1. CuZn2AlSe4 (I-42m, tetragonal), (001) face: r2SCAN+rVV10 surface energy 0.7 J m⁻²
2. Ga16BiAs15 (P3m1, trigonal), (10-13) face: r2SCAN surface energy 0.7 J m⁻²